Computed values

formula; space group; functional; ΔHf [eV atom⁻¹]; experiment
Ga2SeS; P-3m1; r²SCAN+D4; -0.7; -
beta-SnSe; -; r²SCAN+rVV10; -0.5; formation enthalpy -94.5 kJ/mol, or -0.49 eV/atom (β, 298 K)
ilmenite-type MgGeO3; -; optB86b-vdW; -2.3; MgGeO3 (phase not stated): formation enthalpy -1208.3 kJ/mol, or -2.5046 eV/atom (298 K)
Ca3Sn2O7; Cmc21; r²SCAN+rVV10; -2.7; -
Cu3BS4; I-42m, No. 121; r²SCAN+rVV10; -0.4; -
Mg3Ga2S6; R-3m, No. 166; DFT-r2SCAN; -1.3; -
B-type Gd2O3; -; DFT-r2SCAN; -3.7; formation enthalpy -1825.4 kJ/mol (B, 298 K)
Ga4Te3; Pnnm, No. 58; r²SCAN+rVV10; -0.3; -